{"formula": "methylated amorphous SiO2 as a model for SiOCH, with 2.8 Si–CH3 nm⁻² and 1.4 OH nm⁻²", "case": "inhibitor layer of (dimethylamino)dimethyl(octyl)silane (bound by SiMe2(nOct)(NMe2) + H* → SiC10H23* + C2H7N), 1.45 nm² cell", "xc": "optB88-vdW//r2SCAN+rVV10", "remark": "r2SCAN+rVV10 missed its lab check on layers' densities and losses; one more molecule would fit; one patch of a glass that a learned potential made; the slab may have a lower form", "reaction energy per added molecule (from 0 to 0.7 per nm²) [eV]": -1.56, "reaction energy per added molecule (from 0.7 to 1.4 per nm²) [eV]": -0.52}
{"formula": "InGaZnO4", "sg": "P2/m", "case": "Ir on Ga's site, with its cations ordered, in its lowest form at each charge", "xc": "DD-r2SCAN", "remark": "the supercell may bias an open shell's anisotropy; not checked against measurements", "lowest principal value of the elastic dipole (positive if it expands the crystal) (charge +1, Fermi level at the valence band top) [eV]": 4.0, "middle principal value of the elastic dipole (positive if it expands the crystal) (charge +1, Fermi level at the valence band top) [eV]": 8.6, "highest principal value of the elastic dipole (positive if it expands the crystal) (charge +1, Fermi level at the valence band top) [eV]": 10.0}